[r2SCAN] osmium (No. 194), freestanding (0001) thin film (t = 0.65 nm), 3 atomic planes, ordered array of 7.7 N adatoms per nm² on the upper surface, at 300 K, current flow in the [1-100] direction (remark: not checked against measurements): ballistic conductance per width = 10.6 G₀/nm, ballistic conductance per cross-sectional area = 1.27 ×10¹⁵ S/m², ratio to the bulk's ballistic conductance per area = 1.13, ratio to the bulk's conductivity (at the same constant relaxation time) = 0.684, ratio to the clean film's ballistic conductance (along the same crystal direction) = 0.876
[RPBE on rescaled r2SCAN geometries] rhenium (No. 194), freestanding (0001) thin film (t = 0.22 nm), conduction along [1-100] at 300 K, thickness of 1 atomic plane (remark: not checked against measurements; the relaxation wasn't fully converged): ballistic conductance per width (Fermi level shifted by -0.2 eV) = 9.23 G₀/nm, ballistic conductance per width (Fermi level shifted by -0.1 eV) = 9.20 G₀/nm, ballistic conductance per width (Fermi level shifted by +0.1 eV) = 9.40 G₀/nm, ballistic conductance per width (Fermi level shifted by +0.2 eV) = 9.46 G₀/nm
[PBEsol + non-self-consistent spin-orbit coupling on rescaled r2SCAN geometries] IrSi (Pnma), free-standing 1.25 nm thick (101) film, 18 atomic layers, both faces Ir-terminated and cut 0.21 Å above the next Si layer, 300 K, current along [010] (remark: not checked against measurements; functionals differ widely on its moments): ballistic conductance per width (Fermi level shifted by -0.2 eV) = 6.56 G₀/nm, ballistic conductance per width (Fermi level shifted by -0.1 eV) = 8.16 G₀/nm, ballistic conductance per width (Fermi level shifted by +0.1 eV) = 10.5 G₀/nm, ballistic conductance per width (Fermi level shifted by +0.2 eV) = 9.49 G₀/nm
[r2SCAN] tantalum carbide (No. 225), freestanding (110) thin film (t = 1.11 nm), 7-layer slab at 300 K, current in the [001] direction (remark: not checked against measurements): ballistic conductance per width = 10.4 G₀/nm, ballistic conductance per cross-sectional area = 0.731 ×10¹⁵ S/m², ratio to the bulk's ballistic conductance per area = 0.777, ratio to the bulk's conductivity (at the same constant relaxation time) = 0.484
[r2SCAN] HfN (Fm-3m), free-standing 1.75 nm thick (110) film, 11 atomic layers, 300 K, current along [001] (remark: not checked against measurements; magnetic here, unlike the bulk, perhaps spuriously): ballistic conductance per width (Fermi level shifted by -0.2 eV) = 17.6 G₀/nm, ballistic conductance per width (Fermi level shifted by -0.1 eV) = 18.9 G₀/nm, ballistic conductance per width (Fermi level shifted by +0.1 eV) = 20.4 G₀/nm, ballistic conductance per width (Fermi level shifted by +0.2 eV) = 21.3 G₀/nm
[r2SCAN] ditungsten nitride (No. 141), freestanding (100) thin film (t = 0.21 nm), conduction along [001] at 300 K, thickness of 1 atomic plane (remark: not checked against measurements; magnetic here, unlike the bulk, perhaps spuriously): ballistic conductance per width = 3.04 G₀/nm, ballistic conductance per cross-sectional area = 1.10 ×10¹⁵ S/m², ratio to the bulk's ballistic conductance per area = 1.52, ratio to the bulk's conductivity (at the same constant relaxation time) = 1.49, share of the ballistic conductance in the better-conducting spin channel = 50 %
[r2SCAN] scandium trialuminide (No. 221), freestanding (110) thin film (t = 1.3 nm), 9-atomic-layer slab, Al termination on both surfaces, ordered F overlayer adsorbed on the upper one at a coverage of 4.2 atoms/nm², 300 K, current ∥ [1-10] (remark: not checked against measurements): ballistic conductance per width = 7.61 G₀/nm, ballistic conductance per cross-sectional area = 0.453 ×10¹⁵ S/m², ratio to the bulk's ballistic conductance per area = 0.793, ratio to the bulk's conductivity (at the same constant relaxation time) = 0.467, ratio to the clean film's ballistic conductance (along the same crystal direction) = 1.06
[PBEsol on rescaled r2SCAN geometries] platinum dialuminide (No. 225), freestanding (110) thin film (t = 0.42 nm), 2-layer slab at 300 K, current in the [001] direction (remark: not checked against measurements): ballistic conductance per width (Fermi level shifted by -0.2 eV) = 4.89 G₀/nm, ballistic conductance per width (Fermi level shifted by -0.1 eV) = 5.04 G₀/nm, ballistic conductance per width (Fermi level shifted by +0.1 eV) = 5.96 G₀/nm, ballistic conductance per width (Fermi level shifted by +0.2 eV) = 4.87 G₀/nm
[RPBE on rescaled r2SCAN geometries] Rh (Fm-3m), free-standing 1.21 nm thick (110) film, 9 atomic layers, with 9.8 F atoms/nm² adsorbed in an ordered layer on the top face, 300 K, current along [1-10] (remark: not checked against measurements; functionals differ widely on its moments): ballistic conductance per width (Fermi level shifted by -0.2 eV) = 23.1 G₀/nm, ballistic conductance per width (Fermi level shifted by -0.1 eV) = 23.5 G₀/nm, ballistic conductance per width (Fermi level shifted by +0.1 eV) = 22.5 G₀/nm, ballistic conductance per width (Fermi level shifted by +0.2 eV) = 25.3 G₀/nm
[r2SCAN] Ti (P63/mmc), free-standing 2.32 nm thick (0001) film, 10 atomic layers, 300 K, current along [11-20] (remark: not checked against measurements; magnetic here, unlike the bulk, perhaps spuriously; functionals differ widely on its moments): ballistic conductance per width = 17.2 G₀/nm, ballistic conductance per cross-sectional area = 0.576 ×10¹⁵ S/m², ratio to the bulk's ballistic conductance per area = 0.941, ratio to the bulk's conductivity (at the same constant relaxation time) = 0.846, share of the ballistic conductance in the majority spin channel = 56 %
[r2SCAN] Ni2Si (Pnma), free-standing 1.75 nm thick (001) film, 30 atomic layers, both faces Ni-terminated and cut 0.64 Å above the next Si layer, 300 K, current along [100] (remark: not checked against measurements): ballistic conductance per width (Fermi level shifted by -0.2 eV) = 10.0 G₀/nm, ballistic conductance per width (Fermi level shifted by -0.1 eV) = 10.6 G₀/nm, ballistic conductance per width (Fermi level shifted by +0.1 eV) = 10.6 G₀/nm, ballistic conductance per width (Fermi level shifted by +0.2 eV) = 11.3 G₀/nm
[PBEsol on rescaled r2SCAN geometries] Pd2Si (P-62m), free-standing 0.55 nm thick (0001) film, 3 atomic layers, both faces Pd/Si-terminated and cut 1.75 Å above the next Pd/Si layer, 300 K, current along [11-20] (remark: not checked against measurements): ballistic conductance per width = 5.94 G₀/nm, ballistic conductance per cross-sectional area = 0.850 ×10¹⁵ S/m², ratio to the bulk's ballistic conductance per area = 2.41, ratio to the bulk's conductivity (at the same constant relaxation time) = 1.61